Computed values

We ran DFT (r2SCAN) on LiCoSnO4 (Imma) and found that its maximum local spin moment is 0.000 μB.
We ran DFT-PBEsol on NaLiS<sub>2</sub> (P6<sub>3</sub>/mmc, #194) and found that its V/N is 19.1 Å3/atom.
When Sc<sub>2</sub>GaAlO<sub>6</sub> (P-6m2, #187) (-1.5% uniaxial deformation along [1-100]) is calculated with DFT-PBEsol, the directional harmonic mean hole mass ⟨1/m<sub>h</sub>*⟩⁻¹ is 1.156 m0, the energy difference ΔE with respect to the unstrained lattice is 1.661 meV atom⁻¹ and the uniaxial stress (tension positive) is -3.290 GPa.
We ran DFT-PBE on 27R-SiC (R3m) and found that its average electron effective mass is 0.39 m0. Measurements on SiC (phase not stated) find an electron mass of 0.6 m_e.
When Na<sub>2</sub>La<sub>2</sub>Zr<sub>3</sub>O<sub>10</sub> (I4/mmm, #139) is calculated with DFT-PBEsol, the E<sub>f</sub> is -3.10 eV/atom.
When CrSi (P6<sub>3</sub>/mmc, #194) is calculated with SCAN (remark: doubtful: it includes the strain energy of another functional's geometry), the E<sub>f</sub> is 0.41 eV/atom. Experimentally, CrSi (P213) has a formation enthalpy of -53.3 kJ/mol (298 K, Knudsen effusion mass spectrometry).
When Sn<sub>4</sub>GeSi<sub>3</sub> (Pmm2, #25) is calculated with DFT-PBE, the V/N is 28.3 Å3/atom.
We ran PET-OMat-S (machine-learned potential) on GeCPb<sub>6</sub> (Cm, #8) (remark: without LO-TO splitting) and found that its highest optical phonon frequency at Γ is 626 cm-1.